orthorhombic GeSe, two-dimensional crystal, 2L | rev-vdW-DF2 | mean nearest-neighbor separation: 2.555 Å | vertical height h between the lowest and highest atoms: 8.126 Å | average interlayer spacing: 5.545 Å
InAu2Bi (P-6m2), (11-20) surface, 4.4 Å film | PBEsol | mean nearest-neighbor separation: 2.777 Å | vertical distance between the film's topmost and bottommost nuclei: 3.014 Å | minimum nearest-neighbour distance: 2.757 Å
CsRbO2 (Imm2), (100) surface, 6.3 Å film | PBEsol | mean nearest-neighbor separation: 2.158 Å | vertical distance between the film's topmost and bottommost nuclei: 4.236 Å | minimum nearest-neighbour distance: 1.497 Å
O$_{2}$Ti, (100)-oriented slab, approximately 14 Å thick, with Se on the outermost O sites | PBEsol | mean nearest-neighbor separation: 1.975 Å | vertical height h between the lowest and highest atoms: 14.91 Å | shortest interatomic distance between a substituted site and the remainder of the film: 2.497 Å
FeB-type SiTi, (1 0 0) facet, film 9.8 angstroms in thickness | PBE | mean nearest-neighbor separation: 2.465 Å | vertical distance between the film's topmost and bottommost nuclei: 8.170 Å | minimum nearest-neighbour distance: 2.387 Å
tetragonal C$_{4}$Hf$_{2}$NbTa (P4/mmm, No. 123), (1 1 0) facet, film 4.6 angstroms in thickness | PBE | mean nearest-neighbor separation: 2.204 Å | vertical distance between the film's topmost and bottommost nuclei: 2.312 Å | minimum nearest-neighbour distance: 2.135 Å
BiPd (P63/mmc), (11-20) surface, 8.5 Å film | PBEsol | mean nearest-neighbor separation: 2.753 Å | vertical distance between the film's topmost and bottommost nuclei: 6.386 Å | minimum nearest-neighbour distance: 2.722 Å
cubic NiSSb (P2$_{1}$3, No. 198), (0 0 1) facet, film 8.8 angstroms in thickness | PBEsol | mean nearest-neighbor separation: 2.332 Å | vertical distance between the film's topmost and bottommost nuclei: 7.423 Å | minimum nearest-neighbour distance: 2.224 Å